Calculated properties

1. sample 1 of the contact of amorphous Ti0.33Si0.67 on silicon with Si replaced by P at plane 5, site 1 (4 Si neighbours): a tunnelling model on HSE06 with spin–orbit coupling log10 of the specific contact resistivity in Ω·cm² -9.50
2. Ga substituting for Si in plane 1 (site 2, 1 Ti, 1 Ge and 3 Si neighbors) of the amorphous Ti0.50(Si,Ge)0.50/Si0.5Ge0.5 interface (wide sample 9): a tunnelling model on HSE06 with spin–orbit coupling log10 of the specific contact resistivity in Ω·cm² -9.00
3. B-for-Si substitution on the amorphous side of the Ti0.33(Si,Ge)0.67/Si0.5Ge0.5 junction (sample 4, site 7, local environment: 4 Ti, 2 Ge, 2 Si): a tunnelling model on r²SCAN (VASP, relaxed) log10 of the specific contact resistivity in Ω·cm² -8.90
4. sample 23 of the contact of amorphous Ti0.50Si0.50 on silicon with Si replaced by B at plane 5, site 1 (4 Si neighbours): a tunnelling model on HSE06 with spin–orbit coupling log10 of the specific contact resistivity in Ω·cm² -9.39
5. P-for-Si substitution in layer 2 of a-Ti0.50(Si,Ge)0.50/Si0.5Ge0.5 interface sample 4 (site 1, NN: 3 Ge + 1 Si): a tunnelling model on r²SCAN (VASP, relaxed) log10 of the specific contact resistivity in Ω·cm² -9.24